Calculated properties

| Compound | Symmetry | Method | Formation energy from the elements [eV per atom] |
|---|---|---|---|
| Be3N6Ti4 | P-6m2 | r2SCAN meta-GGA | -1.60 |